DFT results

1. Sn2OF2 (C2/m), (100) surface, ending in Sn over 2 F: r2SCAN+rVV10 Δz of surface Sn (positive away from the slab center) -0.21 Å
2. CaGe₂Ir₂(103) (I4/mmm), Ir termination above Ge: r2SCAN Δz of surface Ir (positive away from the slab center) -0.35 Å
3. B₂CNi₂Yb(101) (I4/mmm), a half layer of Yb termination above Ni: r2SCAN Δz of surface Yb (positive away from the slab center) -0.14 Å
4. CaGe(001) (Cmcm), CaGe termination above CaGe: r2SCAN Δz of surface Ca (positive away from the slab center) 0.23 Å, Δz of surface Ge (positive away from the slab center) 0.12 Å
5. BBaLaS₄(001) (P2₁/m), Ba termination above S: r2SCAN Δz of surface Ba (positive away from the slab center) -0.36 Å
6. ordered Ba₀.₅Ca₀.₅O(001) (Pnma), O termination above Ca: r2SCAN Δz of surface O (positive away from the slab center) -0.45 Å
7. YNi4As2 (P42/mnm), (100) surface, ending in half a plane of Y over Ni: r2SCAN Δz of surface Y (positive away from the slab center) -0.27 Å
8. LaYCuSi3 (Fmmm), (111) surface, ending in CuSi over LaY: r2SCAN Δz of surface Cu (positive away from the slab center) -0.31 Å, Δz of surface Si (positive away from the slab center) -0.02 Å